Computed values

Cu (space group Fm$\bar{3}$m), interstitial oxygen (O$_\text{i}$) diffusion
functional: RPBE + harmonic transition-state theory on rescaled r²SCAN geometries and vibrations
remark: the same calculation in r2SCAN missed its lab check on diffusivities
log10 of the diffusion coefficient in m²/s at 100 °C: -12.5
log10 of the diffusion coefficient in m²/s at 400 °C: -9.8
log10 of the diffusion coefficient in m²/s at 800 °C: -8.5
diffusion E$_a$ (local Arrhenius slope, 400 °C): 0.46 eV
log10 of the diffusion pre-exponential factor D$_0$ (m²/s) at 400 °C: -6.3

OsAl (space group Pm$\bar{3}$m), interstitial chlorine (Cl$_\text{i}$) diffusion
functional: RPBE + harmonic transition-state theory on rescaled r²SCAN geometries and vibrations
remark: not checked against measurements; the small cell strains the saddle, raising its energy; the barrier differs much at the rougher settings that chose the path; most of the impurity would be trapped at vacancies, so a measured diffusivity would be lower
log10 of the diffusion coefficient in m²/s at 100 °C: -16.9
log10 of the diffusion coefficient in m²/s at 400 °C: -12.2
log10 of the diffusion coefficient in m²/s at 800 °C: -10.0
diffusion E$_a$ (local Arrhenius slope, 400 °C): 0.78 eV
log10 of the diffusion pre-exponential factor D$_0$ (m²/s) at 400 °C: -6.4

RuO$_2$ (space group P4$_2$/mnm), interstitial hydrogen (H$_\text{i}$) diffusion, slowest diffusion direction, in the (001) plane, tunneling neglected
functional: r²SCAN+rVV10 + harmonic transition-state theory on rescaled r²SCAN geometries and vibrations
remark: not checked against measurements; run without spin, though r2SCAN would give the crystal moments
log10 of the diffusion coefficient in m²/s at 100 °C: -23.2
log10 of the diffusion coefficient in m²/s at 400 °C: -15.5
log10 of the diffusion coefficient in m²/s at 800 °C: -12.0
diffusion E$_a$ (local Arrhenius slope, 400 °C): 1.27 eV
log10 of the diffusion pre-exponential factor D$_0$ (m²/s) at 400 °C: -6.0

TiSi2 (space group Fddd), H migration by the interstitial mechanism, no tunneling, with a the shortest axis and c the longest, in the fastest direction, along [010]
functional: PBEsol + harmonic transition-state theory on rescaled r²SCAN geometries and vibrations
remark: not checked against measurements
log10 of the diffusion coefficient in m²/s at 100 °C: -12.4
log10 of the diffusion coefficient in m²/s at 400 °C: -9.6
log10 of the diffusion coefficient in m²/s at 800 °C: -8.2
diffusion E$_a$ (local Arrhenius slope, 400 °C): 0.48 eV
log10 of the diffusion pre-exponential factor D$_0$ (m²/s) at 400 °C: -6.0

RhSi (space group Pnma), interstitial nitrogen (N$_\text{i}$) diffusion, slowest direction, parallel to [100]
functional: r²SCAN+rVV10 + harmonic transition-state theory on rescaled r²SCAN geometries and vibrations
remark: not checked against measurements
log10 of the diffusion coefficient in m²/s at 100 °C: -28.9
log10 of the diffusion coefficient in m²/s at 400 °C: -18.8
log10 of the diffusion coefficient in m²/s at 800 °C: -14.0
diffusion E$_a$ (local Arrhenius slope, 400 °C): 1.69 eV
log10 of the diffusion pre-exponential factor D$_0$ (m²/s) at 400 °C: -6.1

HfN (space group Fm$\bar{3}$m), interstitial fluorine (F$_\text{i}$) diffusion
functional: RPBE + harmonic transition-state theory on rescaled r²SCAN geometries and vibrations
remark: not checked against measurements; most of the impurity would be trapped at vacancies, so a measured diffusivity would be lower
log10 of the diffusion coefficient in m²/s at 100 °C: -27.8
log10 of the diffusion coefficient in m²/s at 400 °C: -18.2
log10 of the diffusion coefficient in m²/s at 800 °C: -13.7
diffusion E$_a$ (local Arrhenius slope, 400 °C): 1.61 eV
log10 of the diffusion pre-exponential factor D$_0$ (m²/s) at 400 °C: -6.1

an extra H atom in amorphous Ni50Zr50, mean over cells, no tunneling
functional: PBEsol + harmonic transition-state theory on rescaled r²SCAN geometries and vibrations
remark: the same calculation in r2SCAN missed its lab check on diffusion barriers; the glass itself settled at a site, which makes this unsure; for H in metallic glasses such barriers are mostly above the measured ones; a learned potential made the glass; may be off by several orders of magnitude
log10 of the diffusion coefficient in m²/s at 25 °C: -17.9
log10 of the diffusion coefficient in m²/s at 100 °C: -15.6
log10 of the diffusion coefficient in m²/s at 400 °C: -11.5

W (space group Pm$\bar{3}$n), interstitial fluorine (F$_\text{i}$) diffusion
functional: RPBE + harmonic transition-state theory on rescaled r²SCAN geometries and vibrations
remark: not checked against measurements
log10 of the diffusion coefficient in m²/s at 100 °C: -13.6
log10 of the diffusion coefficient in m²/s at 400 °C: -10.5
log10 of the diffusion coefficient in m²/s at 800 °C: -9.1
diffusion E$_a$ (local Arrhenius slope, 400 °C): 0.50 eV
log10 of the diffusion pre-exponential factor D$_0$ (m²/s) at 400 °C: -6.7

Rh (space group Fm$\bar{3}$m), interstitial oxygen (O$_\text{i}$) diffusion
functional: RPBE + harmonic transition-state theory on rescaled r²SCAN geometries and vibrations
remark: the same calculation in r2SCAN missed its lab check on diffusivities
log10 of the diffusion coefficient in m²/s at 100 °C: -24.6
log10 of the diffusion coefficient in m²/s at 400 °C: -16.4
log10 of the diffusion coefficient in m²/s at 800 °C: -12.6
diffusion E$_a$ (local Arrhenius slope, 400 °C): 1.36 eV
log10 of the diffusion pre-exponential factor D$_0$ (m²/s) at 400 °C: -6.2

NiSi (space group Pnma), interstitial chlorine (Cl$_\text{i}$) diffusion, Cl on the Si site with that atom kicked out in the ground state, along the fastest diffusion direction, [010]
functional: RPBE + harmonic transition-state theory on rescaled r²SCAN geometries and vibrations
remark: not checked against measurements; the small cell strains the interstitial, raising its energy; the small cell strains the saddle, raising its energy; one saddle of the network is mostly a move of host atoms, with an assumed prefactor; an unconverged hop may be higher; a lower path may have been missed; most of the impurity would be trapped at vacancies, so a measured diffusivity would be lower; reaching this path from the most stable site may cost more
log10 of the diffusion coefficient in m²/s at 100 °C: -26.4
log10 of the diffusion coefficient in m²/s at 400 °C: -17.7
log10 of the diffusion coefficient in m²/s at 800 °C: -13.6
diffusion E$_a$ (local Arrhenius slope, 400 °C): 1.47 eV
log10 of the diffusion pre-exponential factor D$_0$ (m²/s) at 400 °C: -6.7

Mo$_3$Al (space group Pm$\bar{3}$n), interstitial oxygen (O$_\text{i}$) diffusion
functional: r²SCAN+rVV10 + harmonic transition-state theory on rescaled r²SCAN geometries and vibrations
remark: not checked against measurements
log10 of the diffusion coefficient in m²/s at 100 °C: -12.6
log10 of the diffusion coefficient in m²/s at 400 °C: -10.0
log10 of the diffusion coefficient in m²/s at 800 °C: -8.8
diffusion E$_a$ (local Arrhenius slope, 400 °C): 0.43 eV
log10 of the diffusion pre-exponential factor D$_0$ (m²/s) at 400 °C: -6.7

MoP (space group P-6m2), H migration by the interstitial mechanism, no tunneling, in the slowest direction, within the (001) plane
functional: PBEsol + harmonic transition-state theory on rescaled r²SCAN geometries and vibrations
remark: not checked against measurements
log10 of the diffusion coefficient in m²/s at 100 °C: -29.4
log10 of the diffusion coefficient in m²/s at 400 °C: -18.8
log10 of the diffusion coefficient in m²/s at 800 °C: -13.9
diffusion E$_a$ (local Arrhenius slope, 400 °C): 1.75 eV
log10 of the diffusion pre-exponential factor D$_0$ (m²/s) at 400 °C: -5.7

TiAl (space group P4/mmm), interstitial nitrogen (N$_\text{i}$) diffusion, slowest direction, parallel to [001]
functional: r²SCAN+rVV10 + harmonic transition-state theory on rescaled r²SCAN geometries and vibrations
remark: not checked against measurements; run without spin, though r2SCAN would give the crystal moments; reaching this path from the most stable site may cost more
log10 of the diffusion coefficient in m²/s at 100 °C: -39.2
log10 of the diffusion coefficient in m²/s at 400 °C: -24.2
log10 of the diffusion coefficient in m²/s at 800 °C: -17.3
diffusion E$_a$ (local Arrhenius slope, 400 °C): 2.50 eV
log10 of the diffusion pre-exponential factor D$_0$ (m²/s) at 400 °C: -5.5

TaN (space group P$\bar{6}$2m), interstitial hydrogen (H$_\text{i}$) diffusion, tunneling neglected, along the fastest direction [001]
functional: r²SCAN + harmonic transition-state theory
remark: not checked against measurements
log10 of the diffusion coefficient in m²/s at 100 °C: -38.3
log10 of the diffusion coefficient in m²/s at 400 °C: -23.8
log10 of the diffusion coefficient in m²/s at 800 °C: -17.0
diffusion E$_a$ (local Arrhenius slope, 400 °C): 2.43 eV
log10 of the diffusion pre-exponential factor D$_0$ (m²/s) at 400 °C: -5.6

IrSi (space group Pnma), interstitial oxygen (O$_\text{i}$) diffusion, slowest direction, parallel to [100]
functional: r²SCAN+rVV10 + harmonic transition-state theory on rescaled r²SCAN geometries and vibrations
remark: not checked against measurements; one hop wasn't confirmed by a DFT saddle, so a barrier may be higher; most of the impurity would be trapped at vacancies, so a measured diffusivity would be lower
log10 of the diffusion coefficient in m²/s at 100 °C: -21.3
log10 of the diffusion coefficient in m²/s at 400 °C: -14.6
log10 of the diffusion coefficient in m²/s at 800 °C: -11.5
diffusion E$_a$ (local Arrhenius slope, 400 °C): 1.10 eV
log10 of the diffusion pre-exponential factor D$_0$ (m²/s) at 400 °C: -6.4

Al$_3$Sc (space group Pm$\bar{3}$m), interstitial argon (Ar$_\text{i}$) diffusion, stable configuration: substitutional Ar on the Al sublattice plus the ejected Al atom
functional: r²SCAN+rVV10 + harmonic transition-state theory on rescaled r²SCAN geometries and vibrations
remark: not checked against measurements; the small cell strains the interstitial, raising its energy; most of the impurity would be trapped at vacancies, so a measured diffusivity would be lower
log10 of the diffusion coefficient in m²/s at 100 °C: -32.8
log10 of the diffusion coefficient in m²/s at 400 °C: -21.3
log10 of the diffusion coefficient in m²/s at 800 °C: -16.0
diffusion E$_a$ (local Arrhenius slope, 400 °C): 1.91 eV
log10 of the diffusion pre-exponential factor D$_0$ (m²/s) at 400 °C: -7.0

TiN (space group Fm$\bar{3}$m), interstitial boron (B$_\text{i}$) diffusion
functional: r²SCAN + harmonic transition-state theory
remark: not checked against measurements; most of the impurity would be trapped at vacancies, so a measured diffusivity would be lower
log10 of the diffusion coefficient in m²/s at 100 °C: -20.7
log10 of the diffusion coefficient in m²/s at 400 °C: -14.6
log10 of the diffusion coefficient in m²/s at 800 °C: -11.7
diffusion E$_a$ (local Arrhenius slope, 400 °C): 1.02 eV
log10 of the diffusion pre-exponential factor D$_0$ (m²/s) at 400 °C: -6.9

Pt (space group Fm$\bar{3}$m), interstitial chlorine (Cl$_\text{i}$) diffusion
functional: PBEsol + harmonic transition-state theory on rescaled r²SCAN geometries and vibrations
remark: not checked against measurements; run without spin, though r2SCAN would give the crystal moments; the small cell strains the interstitial, raising its energy; the small cell strains the saddle, raising its energy; most of the impurity would be trapped at vacancies, so a measured diffusivity would be lower
log10 of the diffusion coefficient in m²/s at 100 °C: -19.0
log10 of the diffusion coefficient in m²/s at 400 °C: -13.4
log10 of the diffusion coefficient in m²/s at 800 °C: -10.7
diffusion E$_a$ (local Arrhenius slope, 400 °C): 0.95 eV
log10 of the diffusion pre-exponential factor D$_0$ (m²/s) at 400 °C: -6.3

TiAl$_3$ (space group I4/mmm), interstitial nitrogen (N$_\text{i}$) diffusion, highest-D direction, (001) in-plane
functional: r²SCAN + harmonic transition-state theory
remark: not checked against measurements
log10 of the diffusion coefficient in m²/s at 100 °C: -25.7
log10 of the diffusion coefficient in m²/s at 400 °C: -17.0
log10 of the diffusion coefficient in m²/s at 800 °C: -13.0
diffusion E$_a$ (local Arrhenius slope, 400 °C): 1.44 eV
log10 of the diffusion pre-exponential factor D$_0$ (m²/s) at 400 °C: -6.3

Ta$_2$N (space group P$\bar{3}$1m), interstitial fluorine (F$_\text{i}$) diffusion, highest-D direction, (001) in-plane
functional: PBEsol + harmonic transition-state theory on rescaled r²SCAN geometries and vibrations
remark: not checked against measurements; most of the impurity would be trapped at vacancies, so a measured diffusivity would be lower; reaching this path from the most stable site may cost more
log10 of the diffusion coefficient in m²/s at 100 °C: -17.5
log10 of the diffusion coefficient in m²/s at 400 °C: -12.6
log10 of the diffusion coefficient in m²/s at 800 °C: -10.3
diffusion E$_a$ (local Arrhenius slope, 400 °C): 0.82 eV
log10 of the diffusion pre-exponential factor D$_0$ (m²/s) at 400 °C: -6.5

RuSi (space group Pm$\bar{3}$m), interstitial oxygen (O$_\text{i}$) diffusion
functional: r²SCAN + harmonic transition-state theory
remark: not checked against measurements; most of the impurity would be trapped at vacancies, so a measured diffusivity would be lower; reaching this path from the most stable site may cost more
log10 of the diffusion coefficient in m²/s at 100 °C: -14.8
log10 of the diffusion coefficient in m²/s at 400 °C: -11.4
log10 of the diffusion coefficient in m²/s at 800 °C: -9.8
diffusion E$_a$ (local Arrhenius slope, 400 °C): 0.57 eV
log10 of the diffusion pre-exponential factor D$_0$ (m²/s) at 400 °C: -7.1

NbAl$_3$ (space group I4/mmm), interstitial hydrogen (H$_\text{i}$) diffusion, without tunneling correction, fastest direction, parallel to the (001) plane
functional: RPBE + harmonic transition-state theory on rescaled r²SCAN geometries and vibrations
remark: not checked against measurements
log10 of the diffusion coefficient in m²/s at 100 °C: -12.9
log10 of the diffusion coefficient in m²/s at 400 °C: -9.7
log10 of the diffusion coefficient in m²/s at 800 °C: -8.3
diffusion E$_a$ (local Arrhenius slope, 400 °C): 0.51 eV
log10 of the diffusion pre-exponential factor D$_0$ (m²/s) at 400 °C: -5.9

Ru (space group P63/mmc), Cl migration by the interstitial mechanism, in the slowest direction, nearly isotropic
functional: PBEsol + harmonic transition-state theory on rescaled r²SCAN geometries and vibrations
remark: not checked against measurements; the small cell strains the interstitial, raising its energy; the small cell strains the saddle, raising its energy; most of the impurity would be trapped at vacancies, so a measured diffusivity would be lower
log10 of the diffusion coefficient in m²/s at 100 °C: -18.9
log10 of the diffusion coefficient in m²/s at 400 °C: -13.3
log10 of the diffusion coefficient in m²/s at 800 °C: -10.7
diffusion E$_a$ (local Arrhenius slope, 400 °C): 0.93 eV
log10 of the diffusion pre-exponential factor D$_0$ (m²/s) at 400 °C: -6.4

Nb (space group Im-3m), H migration by the interstitial mechanism, no tunneling
functional: PBEsol + harmonic transition-state theory on rescaled r²SCAN geometries and vibrations
remark: the same calculation in r2SCAN missed its lab check on activation energies; rough, as the barrier is comparable to kT
log10 of the diffusion coefficient in m²/s at 100 °C: -8.6
log10 of the diffusion coefficient in m²/s at 400 °C: -7.7
log10 of the diffusion coefficient in m²/s at 800 °C: -7.3
diffusion E$_a$ (local Arrhenius slope, 400 °C): 0.14 eV
log10 of the diffusion pre-exponential factor D$_0$ (m²/s) at 400 °C: -6.7

Ni$_2$Al$_3$ (space group P$\bar{3}$m1), interstitial carbon (C$_\text{i}$) diffusion, slowest direction, parallel to [001]
functional: RPBE + harmonic transition-state theory on rescaled r²SCAN geometries and vibrations
remark: not checked against measurements
log10 of the diffusion coefficient in m²/s at 100 °C: -17.1
log10 of the diffusion coefficient in m²/s at 400 °C: -12.2
log10 of the diffusion coefficient in m²/s at 800 °C: -9.9
diffusion E$_a$ (local Arrhenius slope, 400 °C): 0.82 eV
log10 of the diffusion pre-exponential factor D$_0$ (m²/s) at 400 °C: -6.0

Mo (space group Im-3m), Cl migration by the interstitial mechanism
functional: r²SCAN+rVV10 + harmonic transition-state theory on rescaled r²SCAN geometries and vibrations
remark: not checked against measurements; most of the impurity would be trapped at vacancies, so a measured diffusivity would be lower
log10 of the diffusion coefficient in m²/s at 100 °C: -9.0
log10 of the diffusion coefficient in m²/s at 400 °C: -8.2
log10 of the diffusion coefficient in m²/s at 800 °C: -7.8
diffusion E$_a$ (local Arrhenius slope, 400 °C): 0.13 eV
log10 of the diffusion pre-exponential factor D$_0$ (m²/s) at 400 °C: -7.2

Pd (space group Fm$\bar{3}$m), interstitial chlorine (Cl$_\text{i}$) diffusion
functional: r²SCAN+rVV10 + harmonic transition-state theory on rescaled r²SCAN geometries and vibrations
remark: not checked against measurements; run without spin, though r2SCAN would give the crystal moments; most of the impurity would be trapped at vacancies, so a measured diffusivity would be lower
log10 of the diffusion coefficient in m²/s at 100 °C: -11.8
log10 of the diffusion coefficient in m²/s at 400 °C: -9.3
log10 of the diffusion coefficient in m²/s at 800 °C: -8.2
diffusion E$_a$ (local Arrhenius slope, 400 °C): 0.41 eV
log10 of the diffusion pre-exponential factor D$_0$ (m²/s) at 400 °C: -6.3

additional F atom in a-TiSi, mean across supercells, quantum tunneling not included
functional: PBEsol + harmonic transition-state theory on rescaled r²SCAN geometries and vibrations
remark: not checked against measurements; a site's energy may be too low, if the glass itself settled; a most stable site has a host atom moved to another place, and a lower one may have been missed; a saddle's energy may be too low, if the glass itself settled; for H in metallic glasses such barriers are mostly above the measured ones; a learned potential made the glass; may be off by several orders of magnitude
log10 of the diffusion coefficient in m²/s at 25 °C: -37.3
log10 of the diffusion coefficient in m²/s at 100 °C: -31.1
log10 of the diffusion coefficient in m²/s at 400 °C: -20.1

CoAl (space group Pm$\bar{3}$m), interstitial chlorine (Cl$_\text{i}$) diffusion
functional: RPBE + harmonic transition-state theory on rescaled r²SCAN geometries and vibrations
remark: not checked against measurements; run without spin, though r2SCAN would give the crystal moments; the small cell strains the interstitial, raising its energy; the small cell strains the saddle, raising its energy; most of the impurity would be trapped at vacancies, so a measured diffusivity would be lower
log10 of the diffusion coefficient in m²/s at 100 °C: -10.6
log10 of the diffusion coefficient in m²/s at 400 °C: -9.0
log10 of the diffusion coefficient in m²/s at 800 °C: -8.3
diffusion E$_a$ (local Arrhenius slope, 400 °C): 0.26 eV
log10 of the diffusion pre-exponential factor D$_0$ (m²/s) at 400 °C: -7.0

ZrN (space group Fm$\bar{3}$m), interstitial carbon (C$_\text{i}$) diffusion, stable configuration: substitutional C on the N sublattice plus the ejected N atom
functional: r²SCAN + harmonic transition-state theory
remark: not checked against measurements; most of the impurity would be trapped at vacancies, so a measured diffusivity would be lower
log10 of the diffusion coefficient in m²/s at 100 °C: -36.5
log10 of the diffusion coefficient in m²/s at 400 °C: -23.3
log10 of the diffusion coefficient in m²/s at 800 °C: -17.1
diffusion E$_a$ (local Arrhenius slope, 400 °C): 2.19 eV
log10 of the diffusion pre-exponential factor D$_0$ (m²/s) at 400 °C: -6.8

CuAl$_2$ (space group I4/mcm), interstitial fluorine (F$_\text{i}$) diffusion, slowest axis, ∥ (001) plane
functional: r²SCAN+rVV10 + harmonic transition-state theory on rescaled r²SCAN geometries and vibrations
remark: not checked against measurements
log10 of the diffusion coefficient in m²/s at 100 °C: -25.1
log10 of the diffusion coefficient in m²/s at 400 °C: -16.6
log10 of the diffusion coefficient in m²/s at 800 °C: -12.7
diffusion E$_a$ (local Arrhenius slope, 400 °C): 1.41 eV
log10 of the diffusion pre-exponential factor D$_0$ (m²/s) at 400 °C: -6.1

Ti (space group P6$_3$/mmc), interstitial oxygen (O$_\text{i}$) diffusion, slowest diffusion direction, almost isotropic
functional: PBEsol + harmonic transition-state theory on rescaled r²SCAN geometries and vibrations
remark: the same calculation in r2SCAN missed its lab check on diffusivities
log10 of the diffusion coefficient in m²/s at 100 °C: -35.8
log10 of the diffusion coefficient in m²/s at 400 °C: -22.6
log10 of the diffusion coefficient in m²/s at 800 °C: -16.4
diffusion E$_a$ (local Arrhenius slope, 400 °C): 2.20 eV
log10 of the diffusion pre-exponential factor D$_0$ (m²/s) at 400 °C: -6.1